DFT results

Crystal; Symmetry; Theory; Computed smallest direct gap [eV]
HgSnSeTe; P6_3mc; SCAN; 0.537
MgCaPH; P4/nmm; PBEsol; 1.458